Q: What does rVV10 give for V2ZrS5Te (#156)?
A: The formation energy from the elements is -0.98 eV/atom.

Task: estimate the mBEEF result for YMn2Si2 (#139).
Answer: net spin moment 0.90 Bohr magnetons per atom

Q: What does HSE06+D3(BJ) give for LiS8 (#2) (remark: doubtful: it includes the strain energy of another functional's geometry)?
A: The formation energy from the elements is -0.14 eV/atom.

Q: What does HSE12 give for SrNiAuAg (R3m)?
A: The lowest optical-branch frequency at the BZ center (negative for an imaginary mode) is 64.06 cm^-1.